First-principles data

Boltzmann equation in the hybrid HSE06 run on GePtS [Pca2_1, orthorhombic], temperature: 300 finished: mean lattice thermal conductivity at 300 K by the Boltzmann equation in HSE06 = 27.98 W/(m K), lattice thermal conductivity in its worst direction at 300 K by the Boltzmann equation in HSE06 = 24.18 W/(m K), ratio of the best direction's lattice thermal conductivity to the worst's at 300 K by the Boltzmann equation in HSE06 = 1.29, mean width of the phonons, as a share of their frequency, at 300 K by the Boltzmann equation in HSE06 = 0.20 %, share of the lattice thermal conductivity that is tunnelling between modes at 300 K by the Boltzmann equation in HSE06 = 0.00 %